First-principles data

Task: estimate the WC result for V4WMo in F-43m, #216.
Answer: theoretical E_g 0.00 eV

Q: What does GW (G₀W₀@r2SCAN) give for GaIn2Na3O6 in P-31m, #162?
A: The theoretical direct gap E_g,dir is 4.188 eV.